Computed values

Calculations on the (21-30) surface of MoTe in No. 176 with PBEsol yield a work function φ of 4.89 eV.

Calculations on NaScTiO4 in No. 26 with r2SCAN+rVV10 yield a volume per atom of 10.9 Å^3/atom.

With r²SCAN, we obtain for the (113) surface of Mg3RhSn in No. 63 a work function φ of 3.93 eV.

With r²SCAN, we obtain for BiRu2O7 in No. 24 a density ρ of 6.58 g/cm^3, a decomposition energy ΔEd (compound minus competing phases) of 94 meV atom⁻¹, a cohesive energy of 4.46 eV per atom and a DOS at EF of 0.17 per eV per atom.

Calculations on CaRhTeO6 in No. 149 with r2SCAN+rVV10 yield a ΔHf of -1.66 eV per atom.

With r²SCAN, we obtain for Rh36IrSn23 in No. 146 (remark: the magnetic order is undecided) a magnetization M of 0.03 Bohr magnetons per atom.

Calculations on Bi14MoO24 in No. 1 with r²SCAN yield a magnetization M of 0.00 Bohr magnetons per atom.

With PBEsol, we obtain for Ti2Te in No. 62 a magnetization M of 0.00 Bohr magnetons per atom.

With r2SCAN+rVV10, we obtain for Nd5Sb4Te in No. 87 (remark: 4f moments left out) a magnetization M of 0.00 Bohr magnetons per atom.

Calculations on the (100) surface of spinel ZnV2O4 with RPBE yield an Ead of O using RPBE of -0.75 eV.

With r²SCAN, we obtain for the (041) surface of Li3RhH4 in No. 63 a surface energy σ of 0.48 J/m^2.

Calculations on PrPdPb in No. 189 with r²SCAN (remark: 4f moments left out) yield a magnetization M of 0.00 Bohr magnetons per atom.

Calculations on TlAsO3 in No. 148 with r2SCAN+rVV10 yield a volume per atom of 15.6 Å^3/atom.

With a hydrogen-like model (on r2SCAN's band mass), we obtain for interstitial Zn in Si2BAs in I-42d (remark: a hydrogen-like estimate) a position of the defect's donor level below E_CBM of 0.03 eV and a depth of the deepest CTL from the closest band edge of 0.12 eV.

Calculations on SnS3 in No. 11 with r2SCAN+rVV10 yield a G-modulus of 14 GPa and a Young's modulus E of 34 GPa.

With r²SCAN, we obtain for Ga2Ti7O6 in No. 12 a K0 of 179 GPa.

With r2SCAN+rVV10, we obtain for mullite-type Al5O6(BO3) a theoretical electronic band gap of 5.48 eV.

With HSE06, we obtain for Ba3Nb2O7 in I4/mmm a ΔHf of -2.85 eV per atom.

With r2SCAN+rVV10, we obtain for BaY2O2 in I4/mmm a magnetization M of 0.00 Bohr magnetons per atom.

Calculations on thiospinel CoRh2S4 in No. 227 with r²SCAN yield a G-modulus of 52 GPa and a Young's modulus E of 133 GPa.

Calculations on the (20-21) surface of ScMnGe in No. 189 with r²SCAN yield a surface energy σ of 1.50 J/m^2.

With HSE06, we obtain for the neutral point defect V_O in quartz-type GaAsO4 (under oxygen-rich conditions) a formation energy E_f of 2.82 eV.

With r²SCAN, we obtain for Be2SeS in P-4m2 a density ρ of 3.40 g/cm^3, a decomposition energy ΔEd (compound minus competing phases) of 16 meV atom⁻¹ and a cohesive energy of 4.33 eV per atom.

With r2SCAN+rVV10, we obtain for the (101) surface of Bi4P3Te in Pm a surface energy σ of 0.38 J/m^2.

Calculations on Co2PdTa4Se12 in No. 12 with r2SCAN+rVV10 yield a density ρ of 7.75 g/cm^3, a cohesive energy of 4.99 eV per atom and a DOS at EF of 0.05 per eV per atom.

With HSE06+D3, we obtain for Na4SeS in No. 123 a magnetization M of 0.00 Bohr magnetons per atom.

Calculations on CrZrTe4 in No. 10 with rev-vdW-DF2 (remark: the magnetic order is undecided) yield a maximum local magnetic moment of 2.73 Bohr magnetons, a magnetic polarization J of 0.18 T, an absolute spin polarisation at the Fermi level of 52 % and a min(E_non-FM) − EFM of 5 meV per magnetic atom.

With r2SCAN+rVV10, we obtain for the (0001) surface of ScCl in No. 166 a work function φ of 4.18 eV.

With HSE06, we obtain for Fe2GeO5 in P-1 a theoretical electronic band gap of 2.94 eV.

With HSE06, we obtain for Gd7CoSc8O16 in No. 166 a density ρ of 5.42 g/cm^3 and a decomposition energy ΔEd (compound minus competing phases) of 291 meV atom⁻¹.

Calculations on BaAs2O6 in No. 15 with r²SCAN yield a volume per atom of 14.3 Å^3/atom.

With r²SCAN, we obtain for CaRu2P2 in I4/mmm a volume per atom of 16.2 Å^3/atom.